Simulation summary

An O atom (of a hydroxyl; neighbours Ga at 1.92 Å (which has 4 O), Ga at 2.12 Å (5 O), Zn at 2.28 Å (5 O); H at 1.014 Å; 1.01 Å from the defect) at interstitial H (charge -1; as a hydroxyl; nearest metals Ga at 2.5 Å, Ga at 2.6 Å, Zn at 2.6 Å, In at 2.7 Å and Ga at 2.8 Å) in a-InGaZnO4 model prepared by cooling at 270 K/ps was studied in r2SCAN meta-GGA (remark: such values missed their lab check; a learned potential made the glass; it may ionize in a larger cell; metals trap two of the electrons, and in HSE06 such forms are almost never as stable as charge +1; includes a lasting rearrangement of the glass; the sign means little, as η is near 1), where its ¹⁷O NMR quadrupolar coupling parameter C_Q equals 3.95 MHz and its η (EFG) equals 0.87.